DFT results

We ran CHGNet 0.3.0+D3(BJ) (machine-learned potential) on Br2Cs4FH in Cmmm (-2.4% equibiaxial strain in (010)) and found that its volume per atom is 35.5 Å3/atom.
We ran rSCAN on GeSi in Pmma and found that its volume per atom is 21.4 Å3/atom.